First-principles data

formula	space group	system	method	average nearest-neighbor distance ⟨dNN⟩ [Å]	average La-site bond length (3 nearest neighbors) [Å]
LaZn3PAs2	P-6m2	on the lattice of YZn3PAs2	DFT-LDA	2.358	2.536